Computed values

Q: What does r2SCAN give for Ga3PtCa4 in No. 25?
A: The superconducting transition temperature for μ* = 0.10 is 0.42 K and the superconducting transition temperature for μ* = 0.16 is 0.00 K.

Q: What does r²SCAN + SOC give for free holes in SnTi3O7 in No. 11?
A: The Seebeck coefficient α for a doping density of 1e+18/cm³ at 300 K is 691 μV K⁻¹, the Seebeck coefficient α for a doping density of 1e+19/cm³ at 300 K is 493 μV K⁻¹, the Seebeck coefficient α for a doping density of 1e+20/cm³ at 300 K is 296 μV K⁻¹ and the Seebeck coefficient α for a doping density of 1e+21/cm³ at 300 K is 110 μV K⁻¹.

Q: What does HSE06 + SOC give for tetragonal TlS in No. 140?
A: The intrinsic a-axis thermopower at 600 K is -29 μV K⁻¹, the intrinsic a-axis thermopower at 900 K is -18 μV K⁻¹, the intrinsic Seebeck coefficient along the c axis at 600 K is -664 μV K⁻¹ and the intrinsic Seebeck coefficient along the c axis at 900 K is -475 μV K⁻¹.

Q: What does r2SCAN give for KLiZnO2 in C2/m?
A: The rms vibrational amplitude of potassium along a single axis at T = 298 K is 0.120 Å, the rms vibrational amplitude of lithium along a single axis at T = 298 K is 0.102 Å, the rms vibrational amplitude of zinc along a single axis at T = 298 K is 0.085 Å and the rms vibrational amplitude of oxygen along a single axis at T = 298 K is 0.092 Å.